Simulation summary

A two-dimensional structure of ordered Sn0.75Ge0.25O was studied in BLYP, where its computed E_gap equals 2.51 eV. Neutral nitrogen at an interstitial site (N_{i}) in delta-titanium dihydride (H-rich environment, 48 atoms per supercell) was studied in PET-OMat-S (machine-learned potential), where its formation enthalpy equals -0.36 eV.